DFT results

Rb3Sr2UO6 in C2/m, #12 (at 300 K) was studied in r²SCAN+U, where its frequency below which heat is carried (50%) equals 52 cm-1 and its frequency below which heat is carried (90%) equals 348 cm-1.